Computed values

Calculations on a Si-on-Zr substitution in monoclinic ZrO2 (charge +1, spin 1/2, about C1 symmetry, nucleus: Zr with 7 O at 2.03 to 2.29 Å, 2.12 Å from the atom with the most spin) with PBEsol on HSE06 geometries yield a ⁹¹Zr quadrupole coupling constant C_Q of -20.4 MHz and a Voronoi spin population of the atom of -0.007 electrons.
Calculations on a F-on-O substitution next to an O monovacancy in ordered Hf0.5Zr0.5O2 [Pc] (polar orthorhombic phase, Hf and Zr in alternate (001) planes, charge 0, spin 1/2, on the O site with 2 Hf and 1 Zr at a mean 2.11 Å and the O site with 2 Hf and 2 Zr at a mean 2.19 Å, about C1 symmetry, nucleus: Zr with 7 O at 2.03 to 2.30 Å, 3.56 Å from the atom with the most spin) with r²SCAN on HSE06 geometries (remark: not checked against measurements) yield a ⁹¹Zr quadrupole coupling constant C_Q of 23.5 MHz.